Task: estimate the hybrid DFT (HSE06) result for AlS2Tl (C2/m, No. 12).
Answer: E_f -1.0 eV/atom